DFT results

We ran HSE06-D3(BJ)//r2SCAN+rVV10 with a ωB97M-V cluster correction on the reaction Zn-O-H* + TiCl4 → Zn-O-TiCl3* + HCl (next cycle's ligand exchange; following O-H* + ZnMe2 → O-ZnMe* + CH4 and then O-ZnMe* + H2O → O-Zn(OH)* + CH4; the grafted Zn is bonded to one O and one OH of the surface) on α-cristobalite SiO2(101) with 4.9 single silanols per nm² (1.63 nm² cell) (remark: r2SCAN+rVV10 missed its lab check on barriers; other bonds change too) and found that its ETS − EIS (activation barrier from the start of the path) is 1.01 eV, its E(TS) − E(separated reactants) is -0.71 eV, its reverse activation energy relative to the adsorbed products is 0.24 eV and its overall barrier for reaction and desorption, taken as the largest uphill energy difference from any earlier to any later state is 1.04 eV.